Simulation summary

Calculations on the Fr3As (0001) surface (space group No. 194) (thickness t = 17.0 Å) with v2-sregTM yield an electronic density of states near the Fermi level (within about 0.2 eV) of 0.784 states/eV per atom.
Calculations on a neutral bismuth monovacancy (5-fold site) in a sheet of bismuth telluride (30-atom supercell) with HSE06 hybrid DFT yield an electron affinity χ of 3.99 eV.
With r2SCAN meta-GGA, we obtain for a silicon-for-gallium substitution (site 1 of 2) in Ga2Al3P5 (space group No. 160) (25% Si doping) an a-axis lattice constant of 3.873 angstrom, a unit cell dimension c of 46.71 angstrom, an average distance from the dopant site to its 4 nearest neighbors of 2.297 angstrom and a relative change in volume per atom of -0.767 %.
With PBEsol+SOC, we obtain for HfPo (space group No. 225) a theoretical band-gap energy of 0.00 eV.
With r2SCAN+rVV10, we obtain for a strontium-for-barium substitution (site 2 of 3) in Ba3LaTi4O12 (space group No. 123) (1 out of 6) an electronic density of states near the Fermi level (within about 0.4 eV) of 0.194 states/eV per atom.
Calculations on the MgY2Te4 (001) surface (space group No. 12) (thickness t = 13.1 Å) with DFT (PBEsol) yield a workfunction of 4.61 eV.
Calculations on hexagonal Ni3In with MACE-MPA-0 (machine-learned potential) yield a volume of 13.0 Å³/atom.
Calculations on a (100) surface slab of Ag3Sn (film thickness ca. 9 Å, Miller–Bravais indices {11-20} in the hexagonal parent, Au substitution at the outermost Ag positions) with DFT (PBEsol) (remark: doubtful) yield an electronic density of states near the Fermi level (within about 0.2 eV) of 0.471 states/eV per atom.
Calculations on the Mn2FeCo (100) surface (space group No. 139) (thickness t = 5.2 Å) with HSE06 hybrid DFT yield a net magnetic moment μ of 3.20 μ_B/atom.
With DFT (PBEsol), we obtain for the (11-20) surface of Sc4PtAu2Zn (space group R-3m) (9.4 Å film) an electronic density of states near the Fermi level (within about 0.2 eV) of 0.897 states/eV per atom.
With r2SCAN meta-GGA, we obtain for a neutral gold monovacancy in NbMnAu2 (space group No. 123) (32-atom cell, μ_i = μ_i(pure element)) (remark: doubtful: it includes the strain energy of another functional's geometry) a formation energy of 1.37 eV.
Calculations on a freestanding sheet of InGa3Se4 (space group No. 8) (1 layer thick) with HISS yield an average electron effective mass of 0.18 mₑ.
With r2SCAN meta-GGA, we obtain for 4H(b)-tantalum diselenide an electronic density of states near the Fermi level (within about 0.4 eV) of 0.527 states/eV per atom.
Calculations on TiTa3Nb2C3 (space group No. 156) with OFR2 yield an electronic density of states near the Fermi level (within about 0.4 eV) of 0.504 states/eV per atom.
With r2SCAN meta-GGA, we obtain for a neutral titanium monovacancy (site 1 of 3) in Ti5Mn4Co (space group No. 123) (40-atom supercell) (remark: doubtful) a mean radial displacement of the defect's first coordination shell (positive outward) of -0.179 angstrom and a maximum displacement of a host atom from its unrelaxed position of 0.185 angstrom.
With HISS, we obtain for Ta2TiSiC4 (space group No. 156) an electronic density of states near the Fermi level (within about 0.2 eV) of 0.327 states/eV per atom.